Computed values

Q: What does DFT-r2SCAN give for Ta5Nb2Ni6 (space group R-3m)?
A: The density of states within about 0.4 eV of the Fermi level is 0.918 states/eV per atom.